Calculated properties

compound; symmetry; case; functional; result
intermetallic HfPtCuIn; #216; -; MS1; mean atomic volume 16.7 Å^3/atom
AsCsHg4P2; #123; -; PBEsol+D3(BJ); formation energy 0.05 eV per atom
SrBiBS4; C2/m; +1.2% biaxial strain in the (100) plane; DFT-PBEsol; "wavenumber of the lowest-lying optical phonon at the Brillouin zone centre (negative if imaginary) -30.58 1/cm; mean electronic dielectric constant ε_∞ 7.676; n_∞ (orientational average) 2.771"
rubidium sodium tantalum selenide RbNa2TaSe4; #121; pressure: 8 GPa; DFT-PBEsol; calculated minimum direct energy gap 1.697 eV
NiCu5; P2/m; -; DFT (LDA); calculated bandgap 0.00 eV
CoNi2Ag; R-3m; -; DFT (LDA); net spin moment 0.69 Bohr magnetons per atom
intermetallic LiZrPtGa; #216; -; DFT-PBEsol; mean atomic volume 15.4 Å^3/atom
molybdenum zinc gallium carbide Mo4ZnGaC2; #187; -; DFT (LDA); N(E) within ~0.2 eV of E_F 0.514 states/eV per atom
ordered Mg0.5Cd0.5S0.5Se0.5; #156; -; DFT-r2SCAN; "a 4.173 angstrom; c-axis length 6.816 angstrom; density ρ 4.003 g cm⁻³; average nearest-neighbor distance 2.531 angstrom; minimum distance from Mg to its nearest neighbors 2.498 angstrom; longest Mg–neighbour distance in the first coordination sphere 2.579 angstrom"
magnesium beryllium lead arsenide MgBePb2As4; #82; -; SevenNet-l3i5 (machine-learned potential); wavenumber of the lowest-lying optical phonon at the Brillouin zone centre (negative if imaginary) 47.95 1/cm
K2H2I3Br; P3m1; -; DFT-r2SCAN; mean atomic volume 43.5 Å^3/atom
ordered Cs0.5Rb0.5KAuSb; #6; (001) plane strained biaxially by -1%; PBE0; calculated minimum direct energy gap 2.258 eV